Calculated properties

When silver diffusion via vacancies in Ti<sub>3</sub>SiC<sub>2</sub> (titanium silicon carbide) (P6<sub>3</sub>/mmc, No. 194) (substituting for Si, as a complex with a vacant Si site) is calculated with RPBE on r2SCAN geometries (remark: the same calculation in r2SCAN missed its lab check; diffusion in real samples may be far faster), the E<sub>a</sub> for diffusion, equilibrium c<sub>v</sub>, vs. bulk Si is 2.67 eV. When cobalt diffusion via vacancies in Al<sub>3</sub>Ru<sub>2</sub> (I4/mmm, No. 139) (Ru sublattice, paired with V_Ru, rich limits at the elemental references or the onset of spontaneous vacancy formation, other compounds not considered) is calculated with optB86b-vdW on r2SCAN geometries (remark: the same calculation in r2SCAN missed its lab check; an upper bound; diffusion in real samples may be far faster), the activation energy of diffusion with equilibrium vacancies, Ru-rich is 5.35 eV and the activation energy of diffusion with equilibrium vacancies, Al-rich is 3.68 eV. When cadmium diffusion via vacancies in ZrSi<sub>2</sub> (zirconium disilicide) (Cmcm, No. 63) (substitutional on the Si site, bound to V_Si, lattice parameters c < a < b, chemical-potential bounds set by elemental phases or spontaneous vacancies, no competing compounds) is calculated with PBEsol on r2SCAN geometries (remark: the same calculation in r2SCAN missed its lab check; diffusion in real samples may be far faster), the activation energy of diffusion with equilibrium vacancies, Zr-rich is 1.31 eV and the activation energy of diffusion with equilibrium vacancies, Si-rich is 2.45 eV. We ran RPBE on r2SCAN geometries on lithium diffusion via vacancies in Hf (hafnium) (P6<sub>3</sub>/mmc, No. 194) (substituting for Hf, as a complex with a vacant Hf site) (remark: the same calculation in r2SCAN missed its lab check on differences between solutes) and found that its intrinsic diffusion activation energy (equilibrium vacancies) is 3.10 eV and its E<sub>a</sub> for diffusion at constant c<sub>v</sub> is 0.86 eV. When Os migration by the vacancy mechanism in ZrC (Fm-3m) (on Zr's site, paired with a vacancy of Zr, rich limits set by the pure elements or spontaneous vacancies, ignoring other compounds) is calculated with optB86b-vdW on r2SCAN geometries (remark: the same calculation in r2SCAN missed its lab check; a lower path may be missing; diffusion in real samples may be far faster), the activation energy of diffusion with equilibrium vacancies, Zr-rich is 10.97 eV and the activation energy of diffusion with equilibrium vacancies, C-rich is 9.78 eV. We ran RPBE on r2SCAN geometries on vanadium diffusion via vacancies in Ti<sub>2</sub>CN (I4<sub>1</sub>/amd, No. 141) (ordered compound, not a random alloy, X_Ti–V_Ti pair (X = migrating atom)) (remark: the same calculation in r2SCAN missed its lab check; diffusion in real samples may be far faster) and found that its E<sub>a</sub> for diffusion, equilibrium c<sub>v</sub>, vs. bulk Ti is 9.01 eV. When magnesium diffusion via vacancies in Zr (zirconium) (P6<sub>3</sub>/mmc, No. 194) (substituting for Zr, as a complex with a vacant Zr site) is calculated with PBEsol on r2SCAN geometries (remark: the same calculation in r2SCAN missed its lab check on differences between solutes), the intrinsic diffusion activation energy (equilibrium vacancies) is 2.82 eV and the E<sub>a</sub> for diffusion at constant c<sub>v</sub> is 0.64 eV. When Ta migration by the vacancy mechanism in RuTi (Pm-3m) (starting from Ta on Ru's site and a vacancy of Ru, whose lowest pair has Ta moved to Ti's site, rich limits set by the pure elements or spontaneous vacancies, ignoring other compounds) is calculated with PBEsol on r2SCAN geometries (remark: the same calculation in r2SCAN missed its lab check; an upper bound; diffusion in real samples may be far faster), the activation energy of diffusion with equilibrium vacancies, Ru-rich is 6.88 eV and the activation energy of diffusion with equilibrium vacancies, Ti-rich is 5.37 eV. We ran RPBE on r2SCAN geometries on palladium diffusion via vacancies in ZrB<sub>2</sub> (zirconium diboride) (P6/mmm, No. 191) (Zr sublattice, paired with V_Zr, rich limits at the elemental references or the onset of spontaneous vacancy formation, other compounds not considered) (remark: the same calculation in r2SCAN missed its lab check; may not be converged with the cell's size; diffusion in real samples may be far faster) and found that its activation energy of diffusion with equilibrium vacancies, Zr-rich is 9.11 eV and its activation energy of diffusion with equilibrium vacancies, B-rich is 6.12 eV. When gallium diffusion via vacancies in TaN (tantalum nitride) (P-6m2, No. 187) (N sublattice, paired with V_N, rich limits at the elemental references or the onset of spontaneous vacancy formation, other compounds not considered) is calculated with r²SCAN (remark: this method missed its lab check; may not be converged with the cell's size; diffusion in real samples may be far faster), the activation energy of diffusion with equilibrium vacancies, Ta-rich is 5.91 eV and the activation energy of diffusion with equilibrium vacancies, N-rich is 8.56 eV. When Ga migration by the vacancy mechanism in MoC (P-6m2) (on Mo's site, paired with a vacancy of Mo, rich limits set by the pure elements or spontaneous vacancies, ignoring other compounds) is calculated with r²SCAN (remark: this method missed its lab check; diffusion in real samples may be far faster), the activation energy of diffusion with equilibrium vacancies, Mo-rich is 8.10 eV and the activation energy of diffusion with equilibrium vacancies, C-rich is 7.67 eV. We ran PBEsol on r2SCAN geometries on calcium diffusion via vacancies in TaC (tantalum carbide) (Fm-3m, No. 225) (Ta sublattice, paired with V_Ta, rich limits at the elemental references or the onset of spontaneous vacancy formation, other compounds not considered) (remark: the same calculation in r2SCAN missed its lab check; a saddle isn't fully relaxed; diffusion in real samples may be far faster) and found that its activation energy of diffusion with equilibrium vacancies, Ta-rich is 9.09 eV and its activation energy of diffusion with equilibrium vacancies, C-rich is 8.66 eV. When indium diffusion via vacancies in ZrN (zirconium nitride) (Fm-3m, No. 225) (N sublattice, paired with V_N, rich limits at the elemental references or the onset of spontaneous vacancy formation, other compounds not considered) is calculated with optB86b-vdW on r2SCAN geometries (remark: the same calculation in r2SCAN missed its lab check; diffusion in real samples may be far faster), the activation energy of diffusion with equilibrium vacancies, Zr-rich is 3.00 eV and the activation energy of diffusion with equilibrium vacancies, N-rich is 5.82 eV. We ran PBEsol on r2SCAN geometries on manganese diffusion via vacancies in V<sub>2</sub>N (divanadium nitride) (P-31m, No. 162) (substitutional on the V site, paired with a V vacancy, chemical potentials limited by the elemental phases or spontaneous vacancy formation, competing compounds neglected) (remark: the same calculation in r2SCAN missed its lab check; diffusion in real samples may be far faster) and found that its activation energy of diffusion with equilibrium vacancies, V-rich is 5.08 eV and its activation energy of diffusion with equilibrium vacancies, N-rich is 3.39 eV. We ran PBEsol on r2SCAN geometries on Na migration by the vacancy mechanism in OsAl (Pm-3m) (on Al's site, paired with a vacancy of Al, rich limits set by the pure elements or spontaneous vacancies, ignoring other compounds) (remark: the same calculation in r2SCAN missed its lab check; a lower, disordered structure isn't counted; diffusion in real samples may be far faster) and found that its activation energy of diffusion with equilibrium vacancies, Os-rich is 5.11 eV and its activation energy of diffusion with equilibrium vacancies, Al-rich is 5.82 eV. When calcium diffusion via vacancies in Ti<sub>5</sub>Si<sub>3</sub> (pentatitanium trisilicide) (P6<sub>3</sub>/mcm, No. 193) (Ti sublattice, paired with V_Ti, rich limits at the elemental references or the onset of spontaneous vacancy formation, other compounds not considered) is calculated with optB86b-vdW on r2SCAN geometries (remark: the same calculation in r2SCAN missed its lab check; an upper bound; diffusion in real samples may be far faster), the activation energy of diffusion with equilibrium vacancies, Ti-rich is 5.46 eV and the activation energy of diffusion with equilibrium vacancies, Si-rich is 4.22 eV. We ran RPBE on r2SCAN geometries on platinum diffusion via vacancies in IrO<sub>2</sub> (iridium oxide) (P4<sub>2</sub>/mnm, No. 136) (Ir sublattice, paired with V_Ir, rich limits at the elemental references or the onset of spontaneous vacancy formation, other compounds not considered) (remark: the same calculation in r2SCAN missed its lab check; a structure wasn't relaxed in its final electronic state; diffusion in real samples may be far faster) and found that its activation energy of diffusion with equilibrium vacancies, Ir-rich is 6.20 eV and its activation energy of diffusion with equilibrium vacancies, O-rich is 4.37 eV. We ran r²SCAN on platinum diffusion via vacancies in Mo<sub>3</sub>Si (trimolybdenum silicide) (Pm-3n, No. 223) (Mo sublattice, paired with V_Mo, rich limits at the elemental references or the onset of spontaneous vacancy formation, other compounds not considered) (remark: this method missed its lab check; an upper bound; diffusion in real samples may be far faster) and found that its activation energy of diffusion with equilibrium vacancies, Mo-rich is 4.01 eV and its activation energy of diffusion with equilibrium vacancies, Si-rich is 3.57 eV. When bismuth diffusion via vacancies in RuAl (ruthenium aluminide) (Pm-3m, No. 221) (Ru sublattice, paired with V_Ru, rich limits at the elemental references or the onset of spontaneous vacancy formation, other compounds not considered) is calculated with PBEsol on r2SCAN geometries (remark: the same calculation in r2SCAN missed its lab check; may not be converged with the cell's size; an upper bound; diffusion in real samples may be far faster), the activation energy of diffusion with equilibrium vacancies, Ru-rich is 4.02 eV and the activation energy of diffusion with equilibrium vacancies, Al-rich is 2.77 eV. We ran optB86b-vdW on r2SCAN geometries on Rh migration by the vacancy mechanism in TiAlN2 (I41/amd) (an ordered alloy, on N's site, paired with a vacancy of N) (remark: the same calculation in r2SCAN missed its lab check; diffusion in real samples may be far faster) and found that its diffusion activation energy at the equilibrium vacancy concentration, N<sub>2</sub> reference is 6.59 eV. When Ru migration by the vacancy mechanism in Ni2Al3 (P-3m1) (on Ni's site, paired with a vacancy of Ni, rich limits set by the pure elements or spontaneous vacancies, ignoring other compounds) is calculated with optB86b-vdW on r2SCAN geometries (remark: the same calculation in r2SCAN missed its lab check; the whole cell distorts, so it may depend on the cell's size; diffusion in real samples may be far faster), the activation energy of diffusion with equilibrium vacancies, Ni-rich is 4.42 eV and the activation energy of diffusion with equilibrium vacancies, Al-rich is 2.88 eV. When germanium diffusion via vacancies in TaTiN<sub>2</sub> (I4<sub>1</sub>/amd, No. 141) (ordered compound, not a random alloy, X_N–V_N pair (X = migrating atom)) is calculated with optB86b-vdW on r2SCAN geometries (remark: the same calculation in r2SCAN missed its lab check; diffusion in real samples may be far faster), the diffusion activation energy at the equilibrium vacancy concentration, N<sub>2</sub> reference is 4.65 eV. When Re migration by the vacancy mechanism in NiAl (Pm-3m) (on Ni's site, paired with a vacancy of Ni, rich limits set by the pure elements or spontaneous vacancies, ignoring other compounds) is calculated with optB86b-vdW on r2SCAN geometries (remark: the same calculation in r2SCAN missed its lab check; diffusion in real samples may be far faster), the activation energy of diffusion with equilibrium vacancies, Ni-rich is 4.40 eV and the activation energy of diffusion with equilibrium vacancies, Al-rich is 3.34 eV. When silver diffusion via vacancies in Nb<sub>4</sub>N<sub>3</sub> (I4/mmm, No. 139) (Nb sublattice, paired with V_Nb, rich limits at the elemental references or the onset of spontaneous vacancy formation, other compounds not considered) is calculated with r²SCAN (remark: this method missed its lab check; diffusion in real samples may be far faster), the activation energy of diffusion with equilibrium vacancies, Nb-rich is 4.96 eV and the activation energy of diffusion with equilibrium vacancies, N-rich is 3.33 eV.